Task: estimate the DFT (PBEsol) result for a (100)-oriented tetragonal CaScSb surface (I4/mmm) (t<sub>film</sub> = 8.9 Å).
Answer: density of states within about 0.2 eV of the Fermi energy 1.298 states/eV per atom